r²SCAN molecular dynamics gives the recoil ejection of HfF from the surface of amorphous HfO₂ (6.7 OH per nm²) after substitution of F for OH at 0.8 per nm² (kick along the outward normal to the group HfF as a whole, which has 6 Hf-O bonds to the surface and whose Hf lies 1.67 Å below the highest atom, 1.19 nm² cell at 0 K, one trajectory after a recoil of 15.4 eV, the departing fragment being the kicked atoms with any ligands that hung on them, less any that have broken away) (remark: may be off, as the trajectory didn't conserve energy well; a learned potential made the glass) a kinetic energy of the departing fragment along the normal (at 13.3 fs) of 13.57 eV, a kinetic energy of the departing fragment along the normal (at 28.3 fs) of 10.64 eV, a kinetic energy of the departing fragment along the normal (at 44.8 fs) of 8.08 eV, a kinetic energy of the departing fragment along the normal (at 64.3 fs) of 7.19 eV, a kinetic energy of the departing fragment along the normal (at 82.3 fs) of 5.99 eV and a kinetic energy of the departing fragment along the normal (at 107.8 fs) of 2.87 eV.